DFT results

## atomic H adsorbed on Ru(0001) precovered with 2.5 (MeCp) per nm², 1.59 nm² cell
RPBE//rev-vdW-DF2 results
remark: the same calculation in rev-vdW-DF2 missed its lab check on clean surfaces; the clean surface's cell may differ in width
change in adsorption energy from the clean surface (positive if weaker): 0.07 eV

## N$_{2}$ on Mo(110) with preadsorbed ethylbenzene (1.7 molecules/nm²), 1.75 nm² cell, PhEt: ethylbenzene
optB88-vdW//rev-vdW-DF2 results
remark: the same calculation in rev-vdW-DF2 missed its lab check on clean surfaces; the search may have missed a lower arrangement of the layer; the clean surface's cell may differ in width
change in adsorption energy from the clean surface (positive if weaker): -0.03 eV

## RhCl(PF3)2 adsorbed on Rh(111) precovered with 5.1 O per nm², 1.57 nm² cell
r2SCAN+rVV10//rev-vdW-DF2 results
remark: the same calculation in rev-vdW-DF2 missed its lab check on clean surfaces; it may split as it lands; the slab's lower magnetic state isn't used
change in adsorption energy from the clean surface (positive if weaker): 0.77 eV

## N2O adsorbed on Ir(111) precovered with 7.8 Cl per nm², 1.03 nm² cell
rev-vdW-DF2 results
remark: this method missed its lab check on clean surfaces; the search may have missed a lower arrangement of the layer; it binds differently on the clean surface
change in adsorption energy from the clean surface (positive if weaker): 0.39 eV

## SiH3N(CH3)2 adsorbed on Ni/Si-terminated NiSi(111) precovered with 3.5 N(CH3)2 per nm², 1.16 nm² cell
optB88-vdW//rev-vdW-DF2 results
remark: the same calculation in rev-vdW-DF2 missed its lab check on clean surfaces; an adsorbed state may be short-lived; it may split as it lands; it binds differently on the clean surface
change in adsorption energy from the clean surface (positive if weaker): 0.71 eV

## adsorbed Ni(CH$_{2}$CHCH$_{2}$)$_{2}$ on NiAl(110) (mixed Al/Ni termination, C$_{2}$H$_{5}$ precoverage 5.3 nm⁻²), slab cell with a surface area of 0.94 nm²
RPBE//rev-vdW-DF2 results
remark: the same calculation in rev-vdW-DF2 missed its lab check on clean surfaces; the layer has a lower arrangement that the search missed; it binds differently on the clean surface
change in adsorption energy from the clean surface (positive if weaker): -0.22 eV

## NbF$_{5}$/Si-terminated NbSi$_{2}$(10-12) with an Cl precoverage of 7.8 nm⁻², slab cell with a surface area of 1.53 nm²
rev-vdW-DF2 results
remark: this method missed its lab check on clean surfaces; the surface itself rearranges; the layer rearranges into a lower form than its reference; a ligand has nearly left the adsorbed molecule; the layer has a lower arrangement that the search missed; it binds differently on the clean surface
change in adsorption energy from the clean surface (positive if weaker): 0.22 eV

## SiH$_{2}$I$_{2}$* on Co/Si-terminated CoSi(100) with 1.9 EtCp/nm², slab cell with a surface area of 1.56 nm²
rev-vdW-DF2 results
remark: this method missed its lab check on clean surfaces; it may split as it lands; an adsorbate has partly split; an adsorbed state may be short-lived; the clean surface's cell may differ in width
change in adsorption energy from the clean surface (positive if weaker): 0.14 eV

## TiI4 adsorbed on Si-terminated C54-TiSi2(111) precovered with 17.6 H per nm², 1.36 nm² cell
rev-vdW-DF2 results
remark: this method missed its lab check on clean surfaces; the surface itself rearranges; it may split as it lands; an adsorbed state may be short-lived; the layer has a lower arrangement that the search missed; the search may have missed a lower arrangement of the layer; may include a further rebuilding of the surface; it binds differently on the clean surface
change in adsorption energy from the clean surface (positive if weaker): 0.89 eV

## WCl$_{6}$ on Si-terminated tetragonal WSi$_{2}$(112) with 6.4 preadsorbed Cl atoms per nm², slab cell with a surface area of 1.24 nm²
rev-vdW-DF2 results
remark: this method missed its lab check on clean surfaces; the surface itself rearranges; it may split as it lands; a ligand has nearly left the adsorbed molecule; an adsorbed state may be short-lived; the layer has a lower arrangement that the search missed; may include a further rebuilding of the surface
change in adsorption energy from the clean surface (positive if weaker): 1.58 eV

## Mo((CH3)3CN)2(N(CH3)2)2 adsorbed on Si-terminated tetragonal MoSi2(112) precovered with 4.8 Cl per nm², slab cell with a surface area of 1.65 nm²
r2SCAN+rVV10//rev-vdW-DF2 results
remark: the same calculation in rev-vdW-DF2 missed its lab check on clean surfaces; the surface itself rearranges; the layer rearranges into a higher form than its reference, and a lower one may exist; it binds differently on the clean surface
change in adsorption energy from the clean surface (positive if weaker): 1.18 eV

## atomic H adsorbed on Al-terminated RuAl(100) precovered with 3.1 (Cp) per nm², slab cell with a surface area of 1.61 nm²
RPBE//rev-vdW-DF2 results
remark: the same calculation in rev-vdW-DF2 missed its lab check on clean surfaces; the clean surface's cell may differ in width
change in adsorption energy from the clean surface (positive if weaker): 0.06 eV

## MoO$_{2}$Br$_{2}$ on Si-terminated Mo$_{3}$Si(110) with a preadsorbed N(CH$_{3}$)$_{2}$ density of 3.7 × 10¹⁴ cm⁻², slab cell with a surface area of 1.35 nm²
r2SCAN+rVV10//rev-vdW-DF2 results
remark: the same calculation in rev-vdW-DF2 missed its lab check on clean surfaces; the layer rearranges into a higher form than its reference, and a lower one may exist; it may split as it lands; the search may have missed a lower arrangement of the layer
change in adsorption energy from the clean surface (positive if weaker): 0.43 eV

## AlI$_{3}$ on Al/Co-terminated CoAl(110) with 14.3 preadsorbed Al atoms/nm², slab cell with a surface area of 0.91 nm²
optB88-vdW//rev-vdW-DF2 results
remark: the same calculation in rev-vdW-DF2 missed its lab check on clean surfaces; an adsorbate has partly split; it may split as it lands; a ligand has nearly left the adsorbed molecule
change in adsorption energy from the clean surface (positive if weaker): 0.56 eV

## AlCl3 adsorbed on Al-terminated θ-CuAl2(001) precovered with 2.2 acac per nm², 1.83 nm² cell, acac: acetylacetonate
optB88-vdW//rev-vdW-DF2 results
remark: the same calculation in rev-vdW-DF2 missed its lab check on clean surfaces; the surface itself rearranges; the layer rearranges into a lower form than its reference; the clean surface's cell may differ in width
change in adsorption energy from the clean surface (positive if weaker): -0.06 eV

## SiH3Cl adsorbed on Si-terminated IrSi(011) (axes b < a < c) precovered with 4.4 PF3 per nm², slab cell with a surface area of 1.57 nm²
optB88-vdW//rev-vdW-DF2 results
remark: the same calculation in rev-vdW-DF2 missed its lab check on clean surfaces; an adsorbed state may be short-lived
change in adsorption energy from the clean surface (positive if weaker): 0.03 eV